First-principles data

strontium copper zinc phosphide (Sr3CuZnP3) in R3, #146
functional: DFT-HSE06
calculated band gap: 0.67 eV

nickel molybdenum oxide (NiMo2O7) in R-3, #148
functional: DFT-PBE
volume: 19.2 Å³ per atom